{"compound": "Au2ScGd", "space_group": "Fm-3m", "method": "DFT (r2SCAN)", "formation energy from the elements [eV/atom]": -0.81}
{"compound": "SrCaO2", "space_group": "Pmmn", "method": "r2SCAN+rVV10", "D_calc [g/cm^3]": 4.33, "E_compound − E_competing phases [meV atom⁻¹]": 28, "cohesive energy E_c [eV/atom]": 5.60}
{"compound": "manganese(III) arsenate", "space_group": "C2/c", "system": "element: Mg", "method": "the filling of voids (a learned potential's choice of filling)", "inserted Mg per f.u.": 0.5}
{"compound": "V5C3As2", "space_group": "R-3m", "method": "DFT (PBE)", "calculated VBM–CBM gap [eV]": 0.00}
{"compound": "Li5P3O4N4", "space_group": "P1", "method": "hybrid DFT (HSE06)", "calculated lowest direct bandgap [eV]": 7.56}
{"compound": "AgTl2BSe4", "space_group": "P-1", "method": "r2SCAN+rVV10", "cell volume per atom [Å3/atom]": 24.9}
{"compound": "CsTl2F3", "space_group": "P31", "method": "DFT (r2SCAN)", "D_calc [g/cm^3]": 6.41, "cohesive energy E_c [eV/atom]": 3.42}
{"compound": "CuMn3Li2P3", "space_group": "Pmmn", "method": "DFT (r2SCAN)", "cell volume per atom [Å3/atom]": 15.5}